Simulation summary

With HSE06 on r2SCAN geometries, we obtain for an O atom (bonded to 1 In and 2 Ga at 1.83 to 2.15 Å) in non-crystalline InGaZnO4 (melt-quench model no. 6, without defects) (remark: such values missed their lab check; a learned potential made the glass) a quadrupole coupling C_Q of ¹⁷O of 5.70 MHz.